CdAl4As4S in R3m / PBEsol / lowest optical phonon at the zone centre (negative if imaginary) 38.67 cm⁻¹ / mean lattice thermal conductivity at 300 K 16.43 W/(m K) / lattice thermal conductivity across the c axis at 300 K 20.89 W/(m K) / mean lattice thermal conductivity at 300 K with a single isotope of each element 16.65 W/(m K)